DFT results

film of tetragonal PbTiO₃ (100) on cubic ScPtSb (100) by r²SCAN+rVV10 with HSE06 band edges -> valence offset (film less substrate) -2.89 eV, conduction offset (film less substrate) -0.809 eV
hexagonal Be (0001) grown on tetragonal ZnCN₂ (110), lattice match 2 by r²SCAN+rVV10 (remark: this method failed a lab check: work of separation) -> work of separation 0.661 J/m²
hexagonal Ru (101̄1) grown on monoclinic ZrO₂ (110) by r²SCAN+rVV10 (remark: this method failed a lab check: work of separation) -> work of separation 1.92 J/m²
Cc Cu2SiS3(010) on P63/mmc MoTe2(0001), fit 2 by r²SCAN+rVV10 -> work of separation 0.256 J/m², shortest distance across 3.52 Å, interface dipole 0.00347 eV